At the r2SCAN level, La4Mg3Pd in P4/mmm shows an interband ε2 (3 eV) of 9.5 and an interband ε2 (5 eV) of 4.6.
According to r2SCAN+rVV10 shifted to the HSE06 gap, SrLaCuSe3 in Cmcm, No. 63 has a refractive index at 589 nm (along a) of 2.78, a refractive index at 589 nm (along b) of 2.71 and a refractive index at 589 nm (along c) of 2.79.
At the r2SCAN level, Mg2Ag8Al in Immm, No. 71 shows a plasma frequency of 6.19 eV, a rms Fermi velocity of 9.46 ×10⁵ m/s, a resistivity times mean free path of 13.2 ×10⁻¹⁶ Ω m², a lowest plasma frequency of 4.76 eV, a highest plasma frequency of 6.88 eV and a resistivity times mean free path along best axis of 11.3 ×10⁻¹⁶ Ω m².
At the r2SCAN level, Mg5Au in P-62m, No. 189 shows a mean Bader charge (Mg) of 1.30 e and a mean Bader charge (Au) of -4.10 e.